First-principles data

Q: What does HSE06 give for Sc on Hf's site next to W on Hf's site in HfZrO4 (space group Pc) (an ordered alloy, in its lowest form at each charge) (remark: it may have changed its form; not checked against measurements)?
A: The change in formation energy at +2% biaxial strain in the (001) plane (charge +1, Fermi level at the valence band top) is -88 meV.

Task: estimate the HSE06 result for the Al_Si–v_O pair in zirconium orthosilicate (space group #141) (lowest-energy structure taken separately for each charge) (remark: the supercell may bias an open shell's anisotropy; it may have changed its form; not checked against measurements).
Answer: change in formation energy at +2% biaxial strain in the (001) plane (charge +2, Fermi level at the valence band top) -284 meV